| compound | space group | theory | result | observed |
|---|---|---|---|---|
| HfTiO₄ (hafnium titanate) | #15 | DFT-HSE06 | computed least direct gap 4.92 eV | - |
| La₂W₃O₁₂ (lanthanum(III) tungstate) | #60 | DFT-HSE06 | computed least direct gap 6.31 eV; density 4.15 g/cm³; energy above competing phases -29 meV/atom | La2W3O12 (C2/c): density 6570 kg/m³, or 6.57 g/cm³ |
| KNaLiBiO₄ | #13 | DFT-HSE06 | computed least direct gap 2.96 eV; computed band gap with spin-orbit coupling 2.89 eV | - |
| BaCuInS₃ | #33 | DFT-HSE06 | computed least direct gap 2.04 eV; computed band gap with spin-orbit coupling 2.03 eV | - |